Calculated properties

When atomic N on the Cu(111) surface (2.0 N atoms/nm², most stable site) is calculated with BEEF-vdW on rescaled rev-vdW-DF2 geometries (remark: the same calculation in rev-vdW-DF2 missed its lab check on pure metals), the binding energy of N to the surface with respect to gaseous NH3 minus 3/2 H2 (negative when exothermic) is 2.39 eV.
When AlMe2Cl adsorbed on hydroxylated monoclinic HfO2(-111), with 2.3 terminal OH and 2.3 bridging OH per nm² (coverage 0.76 per nm², intact) is calculated with ωB97M-V//r2SCAN+rVV10 (remark: not checked against measurements), the energy of adsorption from one-half of an isolated [(CH3)2AlCl]2 molecule is -1.78 eV.
When one CO2 molecule on free-standing monolayer h-BN with a triangular nine-atom hole (six B and three N) whose 9 rim atoms each carry one H is calculated with rev-vdW-DF2 on r2SCAN+rVV10 geometries (remark: r2SCAN+rVV10 missed its lab check on the few such cases measured), the ΔE_ads in the physisorption well (negative when bound) is -0.260 eV.
We ran RPBE-D3//r2SCAN+rVV10 on AlCl3 adsorbate on Si(111) with a complete Si–CH3 termination layer (intact molecule, surface coverage 0.87 nm^-2) (remark: not checked against measurements) and found that its binding energy relative to ½ Al2Cl6 (negative = more stable than ½ Al2Cl6) is 0.07 eV.